Calculated properties

MnO$_7$P$_2$Zn (P$\bar{1}$, triclinic) by r2SCAN+U → nearest-neighbour bond length d(P–O) 1.50 angstrom, nearest-neighbour bond length d(Zn–O) 1.97 angstrom, nearest-neighbour bond length d(Mn–O) 2.01 angstrom
CsTe$_6$U (Pnma, orthorhombic) by r2SCAN+rVV10 → closest Te–Te contact distance 2.81 angstrom, nearest-neighbour bond length d(U–Te) 3.04 angstrom, nearest-neighbour bond length d(Cs–Te) 3.80 angstrom
Ir$_2$LaMg$_3$ (C2/m, monoclinic) by DFT-r2SCAN → closest Ir–Ir contact distance 2.50 angstrom, nearest-neighbour bond length d(Mg–Ir) 2.64 angstrom, nearest-neighbour bond length d(La–Ir) 3.03 angstrom
Al$_2$Rh$_5$SnY$_2$ (P4/mbm, tetragonal) by DFT-r2SCAN → nearest-neighbour bond length d(Rh–Al) 2.43 angstrom, nearest-neighbour bond length d(Rh–Sn) 2.79 angstrom, nearest-neighbour bond length d(Y–Al) 2.83 angstrom
Pt$_2$Zn (C2/m, monoclinic) by DFT-r2SCAN → nearest-neighbour bond length d(Pt–Zn) 2.66 angstrom, closest Pt–Pt contact distance 2.71 angstrom
F$_3$HTl (C2/c, monoclinic) by DFT-r2SCAN → nearest-neighbour bond length d(H–F) 1.05 angstrom, nearest-neighbour bond length d(Tl–F) 2.17 angstrom
AuBiS$_2$ (Cm, monoclinic) by r2SCAN+rVV10 → nearest-neighbour bond length d(Au–S) 2.32 angstrom, nearest-neighbour bond length d(Bi–S) 2.63 angstrom
FrFe2Te3 (Cmcm) by r2SCAN+rVV10 → nearest-neighbour bond length d(Fe–Te) 2.55 angstrom, nearest-neighbour bond length d(Fr–Te) 3.93 angstrom
Ac$_3$O$_6$Y (R$\bar{3}$, rhombohedral) by DFT-r2SCAN → nearest-neighbour bond length d(Y–O) 2.29 angstrom, nearest-neighbour bond length d(Ac–O) 2.48 angstrom
MnNi$_4$Zn$_3$ (R$\bar{3}$m, rhombohedral) by DFT-r2SCAN → nearest-neighbour bond length d(Ni–Zn) 2.46 angstrom, nearest-neighbour bond length d(Mn–Ni) 2.49 angstrom
ordered Rb$_{0.5}$Li$_{0.5}$TlTe (Pmc2$_1$, orthorhombic) by r2SCAN+rVV10 → nearest-neighbour bond length d(Li–Te) 2.71 angstrom, nearest-neighbour bond length d(Tl–Te) 3.26 angstrom, nearest-neighbour bond length d(Rb–Te) 3.57 angstrom
BaCs$_2$O$_7$Pu$_2$ (I4/mmm, tetragonal) by r2SCAN+U → nearest-neighbour bond length d(Pu–O) 1.97 angstrom, nearest-neighbour bond length d(Ba–O) 2.94 angstrom, nearest-neighbour bond length d(Cs–O) 3.12 angstrom
CoTa$_5$ (C2/m, monoclinic) by DFT-r2SCAN → nearest-neighbour bond length d(Ta–Co) 2.74 angstrom, closest Ta–Ta contact distance 2.78 angstrom
F$_6$In$_2$Sr (C2/c, monoclinic) by DFT-r2SCAN → nearest-neighbour bond length d(In–F) 2.08 angstrom, nearest-neighbour bond length d(Sr–F) 2.42 angstrom
MnRu$_3$V$_2$ (P4/mmm, tetragonal) by DFT-r2SCAN → nearest-neighbour bond length d(V–Ru) 2.49 angstrom, nearest-neighbour bond length d(Mn–Ru) 2.71 angstrom
Cs2Sb2OF10 (P2/c) by DFT-r2SCAN → nearest-neighbour bond length d(Sb–F) 1.90 angstrom, nearest-neighbour bond length d(Sb–O) 1.93 angstrom, nearest-neighbour bond length d(Cs–F) 2.97 angstrom
Ti3ZnAl2 (P4/mmm) by DFT-r2SCAN → nearest-neighbour bond length d(Ti–Zn) 2.79 angstrom, closest Al–Al contact distance 2.81 angstrom, closest Ti–Ti contact distance 2.81 angstrom
TaW$_2$ (Fmmm, orthorhombic) by DFT-r2SCAN → closest W–W contact distance 2.71 angstrom, closest Ta–Ta contact distance 2.79 angstrom
AgLa$_3$Mn$_4$O$_{12}$ (P2, monoclinic) by r2SCAN+U → nearest-neighbour bond length d(Mn–O) 1.91 angstrom, nearest-neighbour bond length d(Ag–O) 2.46 angstrom, nearest-neighbour bond length d(La–O) 2.46 angstrom
Cr$_2$GaO$_6$V (R3, rhombohedral) by r2SCAN+U → nearest-neighbour bond length d(Ga–O) 1.92 angstrom, nearest-neighbour bond length d(Cr–O) 1.96 angstrom, nearest-neighbour bond length d(V–O) 1.97 angstrom
TaNb2Ru5 (Pbam) by DFT-r2SCAN → nearest-neighbour bond length d(Ta–Ru) 2.57 angstrom, nearest-neighbour bond length d(Nb–Ru) 2.60 angstrom
GaZn$_5$Zr$_6$ (Immm, orthorhombic) by DFT-r2SCAN → nearest-neighbour bond length d(Zr–Zn) 2.85 angstrom, nearest-neighbour bond length d(Zr–Ga) 2.88 angstrom
C$_2$La$_2$Se (C2/c, monoclinic) by DFT-r2SCAN → closest C–C contact distance 1.31 angstrom, nearest-neighbour bond length d(La–C) 2.48 angstrom, nearest-neighbour bond length d(La–Se) 3.13 angstrom
CsRb2As2 (C2/m) by r2SCAN+rVV10 → closest As–As contact distance 2.40 angstrom, nearest-neighbour bond length d(Rb–As) 3.47 angstrom, nearest-neighbour bond length d(Cs–As) 3.82 angstrom
MnNa$_2$S$_6$Sn$_2$ (C2/m, monoclinic) by DFT-r2SCAN → nearest-neighbour bond length d(Sn–S) 2.55 angstrom, nearest-neighbour bond length d(Mn–S) 2.58 angstrom, nearest-neighbour bond length d(Na–S) 2.87 angstrom
Mn$_2$PPt$_8$ (P4/mmm, tetragonal) by DFT-r2SCAN → nearest-neighbour bond length d(Pt–P) 2.43 angstrom, nearest-neighbour bond length d(Mn–Pt) 2.76 angstrom, closest Pt–Pt contact distance 2.76 angstrom
Rb2Ag2F7 (P-1) by DFT-r2SCAN → nearest-neighbour bond length d(Ag–F) 1.97 angstrom, nearest-neighbour bond length d(Rb–F) 2.80 angstrom
Mg4NbRh5 (P4/mmm) by DFT-r2SCAN → nearest-neighbour bond length d(Mg–Rh) 2.64 angstrom, nearest-neighbour bond length d(Nb–Rh) 2.67 angstrom
Ga$_2$NiSe$_4$ (P$\bar{3}$m1, trigonal) by r2SCAN+rVV10 → nearest-neighbour bond length d(Ga–Se) 2.34 angstrom, nearest-neighbour bond length d(Ni–Se) 2.51 angstrom
Cu$_2$GdO$_2$Te$_2$Y (P4mm, tetragonal) by DFT-r2SCAN → nearest-neighbour bond length d(Y–O) 2.26 angstrom, nearest-neighbour bond length d(Gd–O) 2.29 angstrom, nearest-neighbour bond length d(Cu–Te) 2.65 angstrom
Bi$_2$Pb$_2$S$_5$ (P$\bar{3}$m1, trigonal) by r2SCAN+rVV10 → nearest-neighbour bond length d(Bi–S) 2.73 angstrom, nearest-neighbour bond length d(Pb–S) 2.94 angstrom
Ag$_2$Al$_2$In (P4/mbm, tetragonal) by DFT-r2SCAN → nearest-neighbour bond length d(Ag–Al) 2.76 angstrom, closest In–In contact distance 2.80 angstrom